Simulation summary

| compound | symmetry | system | functional | remark | result |
|---|---|---|---|---|---|
| Sc2O2Se | P-3m1 | - | MACE-MPA-0 (machine-learned potential) | - | lowest q = 0 optical phonon frequency ν_opt (minus sign if imaginary) 148.0 cm⁻¹ |
| Cu2PtAl3 | Cmmm | - | DFT-PBEsol | - | lowest q = 0 optical phonon frequency ν_opt (minus sign if imaginary) 69.54 cm⁻¹ |
| SrPbS2O8 | P-3m1 | - | DFT-PBEsol | - | lowest q = 0 optical phonon frequency ν_opt (minus sign if imaginary) -73.49 cm⁻¹; one-third of the trace of the high-frequency dielectric tensor 2.941; polarization-averaged long-wavelength refractive index 1.715; refractive index difference ne − no 0.050 |
| 15R-SiC | R3m | +1.6% uniaxial strain along [11-20] | non-SCC DFTB (tight binding) | - | lowest q = 0 optical phonon frequency ν_opt (minus sign if imaginary) 168.5 cm⁻¹ |
| LaAu4 | I4/mmm | - | PET-OMAD-S (machine-learned potential) | - | lowest q = 0 optical phonon frequency ν_opt (minus sign if imaginary) 22.76 cm⁻¹ |
| ordered Sr0.5Ca0.5La2InN | I4/mmm | +2.4% [110] uniaxial strain | DFT-r2SCAN | - | lowest q = 0 optical phonon frequency ν_opt (minus sign if imaginary) -89.54 cm⁻¹ |
| W2TaAl | P42/mmc | - | EAM (force field) | - | lowest q = 0 optical phonon frequency ν_opt (minus sign if imaginary) 100.4 cm⁻¹ |
| Cu2HgSnSe3Te | Cm | -1.5% equibiaxial strain in (010), other strain components zero | PET-OMAD-S (machine-learned potential) | - | lowest q = 0 optical phonon frequency ν_opt (minus sign if imaginary) 27.84 cm⁻¹ |
| MgHf3N4 | Pm-3m | +2.4% shear strain between [001] and [110] | DFT-PBEsol | - | lowest q = 0 optical phonon frequency ν_opt (minus sign if imaginary) 138.0 cm⁻¹ |
| copper(II) metasilicate | Pmma | +1% equibiaxial strain in (001), other strain components zero | rVV10 | not the ground state | lowest q = 0 optical phonon frequency ν_opt (minus sign if imaginary) 42.14 cm⁻¹ |
| potassium hexafluorotantalate(V) | Fm-3m | - | PET-MAD-S 1.6 (machine-learned potential) | - | lowest q = 0 optical phonon frequency ν_opt (minus sign if imaginary) 21.21 cm⁻¹ |
| Si2Ge3C | Imm2 | +2.25% shear strain between [010] and [100] | GFN1-xTB (tight binding) | - | lowest q = 0 optical phonon frequency ν_opt (minus sign if imaginary) 73.15 cm⁻¹ |
| Hf4RuCo | I422 | - | DFT-r2SCAN | - | lowest q = 0 optical phonon frequency ν_opt (minus sign if imaginary) 70.21 cm⁻¹ |
| ordered Hg0.2Zn0.8Te | R3m | pressure: 1.5 GPa | PET-OMat-S (machine-learned potential) | - | lowest q = 0 optical phonon frequency ν_opt (minus sign if imaginary) 20.70 cm⁻¹ |
| filled β-cristobalite-type CsTaN2 | - | - | DFT-PBEsol | - | lowest q = 0 optical phonon frequency ν_opt (minus sign if imaginary) -110.9 cm⁻¹; one-third of the trace of the high-frequency dielectric tensor 6.389; polarization-averaged long-wavelength refractive index 2.528; refractive index difference ne − no 0.000 |
| V5Ru | Cmmm | under biaxial strain of +1.5% in the (100) plane | PET-OMAD-S (machine-learned potential) | - | lowest q = 0 optical phonon frequency ν_opt (minus sign if imaginary) 202.7 cm⁻¹ |